DFT results

wurtzite GaN (space group P63mc), Al on Ga's site next to Li on Ga's site, charge -2, atom: Li with 4 N at 2.03 to 2.05 Å, part of the defect by HSE06 ΔSCF on r2SCAN geometries (remark: such values missed their lab check, which had only other elements) -> Li 1s XPS chemical shift vs. Li on the Ga site (q = -2) 0.09 eV